Calculated properties

PBEsol+DMFT run on LiTiRhPb [F-43m, No. 216] finished: long-time d-shell moment in the paramagnet (maximum over sites) = 0.055 μ_B, maximum short-time (τ = 0) d-shell moment = 1.639 μ_B